Calculated properties

Calculations on Cd3Te2S (No. 156) with HSE06 yield a calculated minimum direct band gap of 0.99 eV.